First-principles data

* Hf6 N1 Zn6 (Fd-3m): r2SCAN meta-GGA Fermi-level DOS including spin-orbit effects 0.82 per eV per atom, spin-orbit-corrected cohesive energy E_coh 4.38 eV/atom
* C12H13F3N2O4 (P21): r²SCAN+rVV10 E_above_hull 276 meV per atom, crystal binding energy relative to isolated atoms 4.80 eV/atom, density ρ 1.64 g/cc
* Cl6 Fr2 Pu1 (P-3m1): r²SCAN+U magnetic moment at the Pu site 3.87 μ_B
* Co2 Ni1 (Cmcm): r2SCAN meta-GGA ρλ product along the least favorable axis 9.31 ×10⁻¹⁶ Ω m², degree of transport spin polarisation 76 %